Simulation summary

r2SCAN+U gives tetragonal CaMn2F6 (P4_2/mnm) (at 300 K) a κ_lat of 4.5 W/m·K, an isotopically pure lattice thermal conductivity of 4.5 W/m·K, a lattice thermal conductivity of a polycrystal with 100 nm grains of 3.9 W/m·K, a phonon thermal diffusivity Dph of 1.7 mm²/s, a volumetric heat capacity at constant volume of 2.60 MJ/(m³ K) and a Cv-weighted anharmonic phonon linewidth as % of frequency of 3.8.
r2SCAN+U predicts that monoclinic CrSnF4 (C2/c) has a per-axis rms displacement of Cr atoms from equilibrium at 298 K of 0.106 Å, a per-axis rms displacement of Sn atoms from equilibrium at 298 K of 0.126 Å and a per-axis rms displacement of F atoms from equilibrium at 298 K of 0.138 Å.
r2SCAN gives monoclinic Rb3NpO4(OH)2·3H2O (C2/c) a per-axis rms displacement of Rb atoms from equilibrium at 298 K of 0.155 Å, a per-axis rms displacement of Np atoms from equilibrium at 298 K of 0.110 Å, a per-axis rms displacement of O atoms from equilibrium at 298 K of 0.161 Å and a per-axis rms displacement of H atoms from equilibrium at 298 K of 0.186 Å.
r2SCAN gives rhombohedral Sc6WO12 (R-3) a hole effective mass in the Fröhlich model of 2.0 m_0 and a Frohlich mass (electron) of 7.5 m_0.
r2SCAN and r2SCAN+rVV10 predicts that 3R-tungsten disulfide (R3m) has a largest electro-optic tensor element rij of 1.12 pm/V, a max. electro-optic FOM (n³r) of 28.5 pm/V and a maximum electro-optic figure of merit n³r/ε (ε along the field) of 2.61 pm/V.
r2SCAN+rVV10 predicts that tetragonal Ag2ZnSnTe4 (I-4) (at 300 K) has a single-grain lattice thermal conductivity κl (a axis, 100 nm grain) of 0.89 W/m·K, a κL along b in a single 100 nm grain of 0.89 W/m·K and a grain-interior phonon thermal conductivity parallel to c at 100 nm grain size of 0.79 W/m·K.
r2SCAN+U gives monoclinic potassium tetrafluorocobaltate(II) (C2/m) a calculated lowest direct bandgap of 3.88 eV.
HSE06+SOC predicts that electron carriers in brownmillerite Sr2In2O5 (Ima2) has a thermopower S with 1e+18 carriers/cm³ at room temperature of -350 μV K⁻¹, a thermopower S with 1e+19 carriers/cm³ at room temperature of -166 μV K⁻¹ and a thermopower S with 1e+20 carriers/cm³ at room temperature of -47 μV K⁻¹.